First-principles data

At the hybrid DFT (HSE06) level, PbCuHo in P63mc (remark: 4f levels left out) shows a calculated band gap of 0.00 eV.

According to hybrid DFT (HSE06), RhMnCs2H6 in P-3m1 has a calculated band gap of 0.00 eV.

According to hybrid DFT (HSE06), GaInZn3O6 in R3m has a calculated band gap of 2.80 eV. In experiments on GaInZn3O6 (amorphous), the optical gap is 2.95 eV (298 K, nominal target composition, film Zn content differs, Tauc plot).

At the hybrid DFT (HSE06) level, CaNi4O8 in R-3m shows a calculated band gap of 1.76 eV.